DFT results

Compound	Space group	measured	Theory	Result
Mo2MgLa4O12	C2/m, No. 12	-	r²SCAN	crystal density 5.76 g/cc; energy above the lowest-energy combination of other phases 96 meV atom⁻¹; cohesive energy 6.38 eV/atom
T2-MgAl2C2	P-3m1	-	r²SCAN	crystal density 2.98 g/cc; energy above the lowest-energy combination of other phases -35 meV atom⁻¹; cohesive energy 5.01 eV/atom
Ba2AsBr	R-3m, No. 166	-	r²SCAN	crystal density 4.57 g/cc; energy above the lowest-energy combination of other phases -59 meV atom⁻¹; cohesive energy 3.96 eV/atom
monoclinic ZnAs2	-	density = 4.94 g/cm³ (monoclinic)	r²SCAN	crystal density 5.12 g/cc; energy above the lowest-energy combination of other phases -91 meV atom⁻¹; cohesive energy 2.63 eV/atom
Ni3LaSi2	P63/mmc, No. 194	-	r²SCAN	crystal density 6.67 g/cc; energy above the lowest-energy combination of other phases 29 meV atom⁻¹; cohesive energy 5.22 eV/atom; N(EF) 0.60 per eV per atom
Zn2Si2AsP3	C2	-	r2SCAN+rVV10	crystal density 3.81 g/cc; energy above the lowest-energy combination of other phases 4 meV atom⁻¹; cohesive energy 3.70 eV/atom
InSiS3	P-31m, No. 162	-	r2SCAN+rVV10	crystal density 3.64 g/cc; energy above the lowest-energy combination of other phases -1 meV atom⁻¹; cohesive energy 4.06 eV/atom
fluorite-type CoSi2	Fm-3m, No. 225	density = 4.95 g/cm³ (cubic)	r²SCAN	crystal density 5.08 g/cc; energy above the lowest-energy combination of other phases -78 meV atom⁻¹; N(EF) 0.32 per eV per atom
CaB2C6	Fmm2, No. 42	-	r2SCAN+rVV10	crystal density 2.18 g/cc; energy above the lowest-energy combination of other phases 47 meV atom⁻¹; cohesive energy 6.99 eV/atom
TlNiTm4	F-43m, No. 216	-	r²SCAN	crystal density 10.56 g/cc; energy above the lowest-energy combination of other phases 5 meV atom⁻¹; N(EF) 0.90 per eV per atom
NiNb4Ge	I422, No. 97	-	r²SCAN	crystal density 8.54 g/cc; energy above the lowest-energy combination of other phases -3 meV atom⁻¹; cohesive energy 6.05 eV/atom; N(EF) 0.81 per eV per atom
Heusler InPd2Sc	-	-	r²SCAN	crystal density 8.88 g/cc; energy above the lowest-energy combination of other phases -49 meV atom⁻¹; cohesive energy 4.53 eV/atom; N(EF) 0.48 per eV per atom
Cd2SeS	Pna21	-	r2SCAN+rVV10	crystal density 5.23 g/cc; energy above the lowest-energy combination of other phases 2 meV atom⁻¹; cohesive energy 2.86 eV/atom
Tl3Sr2Li	Cm, No. 8	-	r²SCAN	crystal density 7.32 g/cc; energy above the lowest-energy combination of other phases 17 meV atom⁻¹; cohesive energy 2.33 eV/atom; N(EF) 0.54 per eV per atom
pyrochlore Pt2Ho2O7	-	-	r²SCAN	crystal density 10.59 g/cc; energy above the lowest-energy combination of other phases -148 meV atom⁻¹
Ir3Ti5	P4/mmm, No. 123	-	r²SCAN	crystal density 11.18 g/cc; energy above the lowest-energy combination of other phases 18 meV atom⁻¹; cohesive energy 6.41 eV/atom; N(EF) 0.56 per eV per atom
RhY2Ge	Amm2, No. 38	-	r²SCAN	crystal density 6.61 g/cc; energy above the lowest-energy combination of other phases 45 meV atom⁻¹; cohesive energy 5.31 eV/atom; N(EF) 0.63 per eV per atom
PtSbSe	P213	-	r²SCAN	crystal density 10.07 g/cc; cohesive energy 4.04 eV/atom; N(EF) 0.44 per eV per atom
Ga3InHgAs4S	R3m, No. 160	-	r2SCAN+rVV10	crystal density 5.88 g/cc; energy above the lowest-energy combination of other phases 41 meV atom⁻¹; cohesive energy 3.16 eV/atom
NiGeO3	R3c, No. 161	-	r2SCAN+U	crystal density 6.30 g/cc; energy above the lowest-energy combination of other phases 85 meV atom⁻¹
Sc4Sb3S	Cmmm, No. 65	-	r2SCAN+rVV10	crystal density 5.15 g/cc; energy above the lowest-energy combination of other phases 60 meV atom⁻¹; cohesive energy 4.87 eV/atom; N(EF) 0.29 per eV per atom
NdFe3(BO3)4	R32	-	r2SCAN+U	crystal density 4.45 g/cc; energy above the lowest-energy combination of other phases 15 meV atom⁻¹
Zn2SeS	P3m1	-	r2SCAN+rVV10	crystal density 4.81 g/cc; energy above the lowest-energy combination of other phases 16 meV atom⁻¹; cohesive energy 3.17 eV/atom
beta-CdP2	P43212, No. 96	CdP2 (α, Pna21): density = 4.19 g/cm³ (single crystal, directly measured density)	r2SCAN+rVV10	crystal density 4.18 g/cc; energy above the lowest-energy combination of other phases -30 meV atom⁻¹; cohesive energy 2.98 eV/atom
rhombohedral Ni3Se2	R32	density = 7.2 g/cm³ (rhombohedral, pycnometer)	r²SCAN	crystal density 7.47 g/cc; energy above the lowest-energy combination of other phases -8 meV atom⁻¹; cohesive energy 4.08 eV/atom; N(EF) 0.44 per eV per atom
BiNaO3	Pnma, No. 62	BiNaO3 (R-3): density = 6.5 g/cm³ (given as relative density)	r2SCAN+rVV10	crystal density 7.29 g/cc; energy above the lowest-energy combination of other phases 21 meV atom⁻¹; cohesive energy 3.75 eV/atom
GaCo4Fe3	P4/mmm, No. 123	-	r²SCAN	crystal density 8.59 g/cc; energy above the lowest-energy combination of other phases 0 meV atom⁻¹; cohesive energy 4.70 eV/atom; N(EF) 0.17 per eV per atom
GaTi3C2 MAX phase	-	-	r²SCAN	crystal density 5.26 g/cc; energy above the lowest-energy combination of other phases -9 meV atom⁻¹; cohesive energy 6.28 eV/atom; N(EF) 0.28 per eV per atom
rocksalt ScSe	-	-	GGA-PBEsol	crystal density 5.24 g/cc; energy above the lowest-energy combination of other phases 38 meV atom⁻¹; N(EF) 0.59 per eV per atom
Nb5PbSe8	C2/m, No. 12	-	r²SCAN	crystal density 7.31 g/cc; energy above the lowest-energy combination of other phases 87 meV atom⁻¹; cohesive energy 4.84 eV/atom; N(EF) 0.33 per eV per atom
In4CdSb4Se	R3m, No. 160	-	r2SCAN+rVV10	crystal density 5.64 g/cc; energy above the lowest-energy combination of other phases 18 meV atom⁻¹; cohesive energy 2.87 eV/atom
Pd13Ge2	P-1, No. 2	-	r²SCAN	crystal density 11.33 g/cc; energy above the lowest-energy combination of other phases 32 meV atom⁻¹; cohesive energy 4.29 eV/atom; N(EF) 0.65 per eV per atom